{"formula": "rock-salt TiC", "xc": "revPBE", "remark": "without LO-TO splitting", "highest-frequency Γ mode without LO–TO splitting [1/cm]": 499}